Simulation summary

Formula & System & Theory & Remark & Energy relative to the start at s = 0.3 Å [meV per 5-atom cell] & Energy relative to the start at s = 0.6 Å [meV per 5-atom cell] & Energy relative to the start at s = 0.91 Å [meV per 5-atom cell] & Energy relative to the start at s = 1.24 Å [meV per 5-atom cell] & Energy relative to the start at s = 1.52 Å [meV per 5-atom cell] & Energy relative to the start at s = 1.83 Å [meV per 5-atom cell] \\
\hline
an α-In2Se3-type monolayer of In2S3 & at +1% biaxial strain, uniform polarization reversal at fixed lattice, starting with the fourfold metal below and sixfold above, s is the path length over all atoms & r²SCAN+rVV10 & not checked against measurements & 4.6 & 15.0 & 26.3 & 32.8 & 30.7 & 19.2 \\